{"formula": "MnO8RbW2", "sg": "C2/m", "xc": "r2SCAN+U", "magnetic moment per atom [μB/atom]": 0.00}
{"formula": "IrBr2Cl2", "sg": "P2/m", "xc": "r2SCAN+rVV10", "magnetic moment per atom [μB/atom]": 0.00}